Calculated properties

| Crystal | System | Method | Remark | Infrared intensity per cell for polarization perpendicular to the surface [km/mol] |
|---|---|---|---|---|
| (101) surface of α-cristobalite SiO₂ with 4.9 Q³ silanols/nm² | band of the bend of OH bonded to Si (mixed with the Si-O stretch of OH bonded to Si; motion of the slab's own bonds; 3 modes per cell) at the reacting site after the step O-H* + HfI4 → O-HfI3* + HI, slab model with a cell area of 1.6 nm² | HSE06-D3(BJ) | not checked against measurements; the product may have lower forms; less sure, as it couples to atoms that were held | 160 |
| H/Si(001)-(2×1) (fully covered apart from the reacting sites) | band of the antisymmetric Ge-H stretch of GeH3 bonded to Ge (mixed with the antisymmetric Ge-H stretch of GeH3 bonded to Si; 2 modes per cell) at the reacting site after the step Ge2H6(g) → GeH3* + GeH3* (at the two atoms of one dimer (bare Si and bare Ge)), slab model with a cell area of 2.4 nm² | rev-vdW-DF2 | not checked against measurements; the product may have lower forms | 14 |
| β-Si₃N₄(0001) with 6.0 NH₂/nm² and 6.0 NH/nm² | band of the twist of NH2 bonded to Hf and Si (mixed with the wag of NH2 bonded to Hf and Si; 2 modes per cell) at the reacting site before the step N-HfCl3* + N2H4 → N-HfCl2(NHNH2)* + HCl (earlier: HfCl4 binds at N-H and loses Cl as HCl), slab model with a cell area of 1.5 nm² | PBEsol | not checked against measurements | 33 |
| clean (1̄11) surface of HfO₂ in the monoclinic phase | band of the antisymmetric Si-Cl stretch of Cl bonded to Si (one mode per cell) at the reacting site after the step SiCl4 → SiCl3* + Cl*, slab model with a cell area of 1.3 nm² | PBEsol | not checked against measurements; the product may have lower forms | 6.2 |